Computed values

[PBE+D3(BJ)] YTaBr5Cl3 [P1, No. 1]: avg. NN distance (Br) = 2.590 Å